DFT results

Formula, Symmetry, Method, Result
Ti5Ru3, P4/mmm, TM, density of states within about 0.2 eV of the Fermi level 0.728 states/eV per atom
OsBi6O12, R-3, DFT-PBEsol, volume 15 Å³ per atom
Pt2Ni3CoAl6, Amm2, PET-OMat-S (machine-learned potential), shear modulus (Hill average) 50.44 GPa; Young's modulus (Hill average) 137.6 GPa; Poisson's ratio (Hill average) 0.364; longitudinal speed of sound in a polycrystal 5.271 km/s; transverse speed of sound in a polycrystal 2.441 km/s; elastic Debye temperature 349.3 K
TiMo3S2Te6, P3m1, rSCAN, density of states within about 0.4 eV of the Fermi level 0.268 states/eV per atom